Simulation summary

Task: estimate the r2SCAN+rVV10 result for single-layer MoSe₂ contacted by Ti(101̄0) (remark: the sheet didn't stay whole).
Answer: unrelaxed work of separation W_sep 2.558 J/m2, interfacial separation d_int 1.847 Å, work function Φ of the contact 3.968 eV and change in E_vac after adding the 2D layer 0.676 eV

Q: What does r2SCAN with hybrid band edges give for Sc₀.₈Er₀.₂O₁.₅ on top of Si (remark: a learned potential made the glass; this method failed its lab check; 4f levels left out)?
A: The conduction-edge offset (insulator minus the semiconductor) is 1.636 eV and the valence-edge offset (barrier for holes from the semiconductor into the insulator) is 3.205 eV.

Task: estimate the HSE06 result for As_(Ge,Si) at the PtSi(110)/Si₀.₅Ge₀.₅(111) interface (1.25×10¹⁴ per cm²) (remark: a nearly equal site gives another shift; a lone dopant may differ; an idealized interface; the same calculation in r2SCAN failed its lab check).
Answer: relative energy (Ge site in bulk-like Si₀.₅Ge₀.₅ vs. main interface site) 0.93 eV, E_rel (replacing Ge, Si₀.₅Ge₀.₅ atomic layer 3, ref. main interface site) 0.29 eV, energy on the Ge site in the first atomic layer of Si₀.₅Ge₀.₅ relative to the main interface site -0.02 eV, energy on the Si site in the first atomic layer of PtSi relative to the main interface site 0.00 eV and relative energy (Si site in bulk-like PtSi vs. main interface site) 1.75 eV

Q: What does r2SCAN+rVV10 give for K(110) in contact with layered boron nitride-structured BN(0001) (remark: this method failed its lab check)?
A: The work of separation is 0.15 J/m2, the work of adhesion Wad (at most 2γ_metal) is 0.15 J/m2 and the wetting angle θ is 84 °.

Task: estimate the r2SCAN+rVV10 result for Ag(111) in contact with B-terminated ReB₂(0001).
Answer: work of separation 1.70 J/m2, work of adhesion Wad (at most 2γ_metal) 1.70 J/m2, wetting angle θ 68 ° and equilibrium interface separation deq 2.27 Å

Q: What does HSE06 + spin-orbit coupling give for the Al₀.₅Ga₀.₅As/Ge heterojunction (substrate: Ge(110))?
A: The VBM of the first layer relative to the second layer is -0.913 eV, the theoretical band gap Eg of the first layer is 1.941 eV and the theoretical band gap Eg of the second layer is 0.716 eV.

Q: What does r2SCAN+rVV10 with HSE06 band edges give for a Cu(100) contact on BaO₂(001) (remark: this method failed a lab check: a barrier's change between two metals on one substrate)?
A: The electron barrier height is 2.30 eV and the hole barrier height is 1.56 eV.

Task: estimate the r2SCAN+rVV10 with HSE06 band edges result for a Sr₂Si(100)/InSb(110) junction.
Answer: VBM of the film relative to the substrate -0.22 eV and CBM of the film relative to the substrate 0.48 eV

Q: What does r2SCAN+rVV10 give for P-4m2 InGaAs2(100) [zincblende (110)] on I-42d CuAlTe2(110) (remark: not checked against measurements)?
A: The VBM of the film relative to the substrate is -0.21 eV and the CBM of the film relative to the substrate is -1.53 eV.

Q: What does r2SCAN+rVV10 give for a film of Hf₃Ge₂(110) on PbS(110) (remark: this method failed a lab check: work of separation)?
A: The work of separation is 2.18 J/m2.

Q: What does HSE06 give for C substituting for Si at the TiSi(001)/Si(111) interface (1.95×10¹⁴ per cm²) (remark: another sort of site lies lower; the contact is strongly strained; a lone dopant may differ; an idealized interface; the same calculation in r2SCAN failed its lab check)?
A: The site energy w.r.t. the main interface site (substitutional, bulk-like Si) is 0.96 eV, the ΔE (substituting for Si in Si atomic layer 3, relative to the main interface site) is 0.81 eV, the energy on the Si site in the first atomic layer of TiSi relative to the main interface site is 0.00 eV and the relative energy (Si site in bulk-like TiSi vs. main interface site) is 1.73 eV.

Q: What does r2SCAN+rVV10 with HSE06 band edges give for a Rh₂S₃(100)/ZrCoBi(100) junction?
A: The VBM of the film relative to the substrate is 0.14 eV and the CBM of the film relative to the substrate is -0.01 eV.

Task: estimate the r2SCAN+rVV10 result for a film of MgBr₂(0001) on cubic PbTiO₃(100).
Answer: work of separation 0.28 J/m2, shortest interatomic distance across the interface 3.18 Å and interface dipole -0.20 eV

Q: What does HSE06 + spin-orbit coupling give for the GaP/GaAs₀.₈₁₂₅P₀.₁₈₇₅ heterojunction (substrate: GaP(001))?
A: The CBM of the second layer relative to the first layer is -0.008 eV, the VBM of the first layer relative to the second layer is -0.613 eV, the theoretical band gap Eg of the first layer is 2.218 eV and the theoretical band gap Eg of the second layer is 1.597 eV.

Task: estimate the r2SCAN result for ScNi₂Ga deposited on CdTe(001).
Answer: interfacial energy 0.05 J/m2

Task: estimate the r2SCAN+rVV10 result for a film of WB(001) on CsS(011) (remark: this method failed a lab check: work of separation).
Answer: work of separation 0.39 J/m2

Task: estimate the r2SCAN+rVV10 with HSE06 band edges result for P42/mnm MoO2(101) on Cm B4C(010) (remark: this method failed a lab check: a barrier's change between two metals on one substrate).
Answer: electron barrier height 2.40 eV and hole barrier height 1.38 eV

Q: What does r2SCAN give for interfacial aluminum impurity on silicon lattice sites, epitaxial CoSi₂(111) on Si(111), type A (1.95×10¹⁴ per cm²) (remark: the contact is strongly strained; an idealized interface; this method failed its lab check)?
A: The site energy w.r.t. the main interface site (substitutional, bulk-like Si) is 1.45 eV, the substitutional dopant energy in the sixth silicon atomic layer from the interface, referenced to the primary interface site is 1.37 eV, the ΔE (substituting for Si in Si atomic layer 3, relative to the main interface site) is 1.10 eV, the energy at the substitutional site in the second Si atomic layer relative to the main interface site is 0.61 eV, the energy on the substitutional site in the first atomic layer of Si relative to the main interface site is 0.44 eV and the energy on the Si site in the first atomic layer of CoSi₂ relative to the main interface site is 0.00 eV.

Q: What does r2SCAN with HSE06 band edges give for Nb₃Al in contact with HfO₂ (remark: a learned potential made the glass; doubtful)?
A: The hole barrier height is 4.171 eV.

Task: estimate the r2SCAN+rVV10 result for P213 RuSi(100) on Pnma PbBr2(100).
Answer: work of separation 0.76 J/m2, shortest interatomic distance across the interface 2.60 Å and interface dipole -0.28 eV

Q: What does r2SCAN+rVV10 with dielectric-dependent hybrid r2SCAN band edges give for P-4m2 InGaSb2(112) [zincblende (110)] on I-42d AgAlTe2(110), fit 2 (remark: not checked against measurements)?
A: The VBM of the film relative to the substrate is 1.04 eV and the CBM of the film relative to the substrate is -1.19 eV.

Task: estimate the r2SCAN+rVV10 result for a film of FePd(101) on TaBO₄(110).
Answer: shortest interatomic distance across the interface 2.00 Å and interface dipole -0.45 eV

Task: estimate the r2SCAN+rVV10 result for a ZnGeAs₂(110)/CuBr(110) junction (remark: not checked against measurements).
Answer: VBM of the film relative to the substrate -0.15 eV and CBM of the film relative to the substrate -0.42 eV

Q: What does HSE06 + spin-orbit coupling give for ZnSe0.75Te0.25/MgSe on InP(001)?
A: The CBM of the second layer relative to the first layer is 0.400 eV, the VBM of the first layer relative to the second layer is 1.299 eV, the theoretical band gap Eg of the first layer is 1.824 eV and the theoretical band gap Eg of the second layer is 3.524 eV.